Calculated properties

crystal; system; theory; remark; core-level Sb 3d5/2 binding energy (from the vacuum level of the adsorbate-free surface, calibrated to one measured line) [eV]
α-cristobalite SiO2(101) with 4.9 single silanols per nm²; "Sb atom (in C4H10O2Sb; bonded to 2 O, and to O of the surface) of the adsorbed product of the step O-H* + Sb(OEt)3 → O-Sb(OEt)2* + EtOH, coverage 0.61 per nm²"; r2SCAN ΔSCF on r2SCAN+rVV10 geometries; "its lab check passed, but had no case like this; its calibration, in a metal, may not carry over; the product may have lower forms; less sure, as electrons probably drifted into a level that the hole pulls down"; 536.12